r2SCAN meta-GGA gives NbLiO3 (No. 12) an energy difference ΔE with respect to the R-3c phase of 27.78 meV per atom.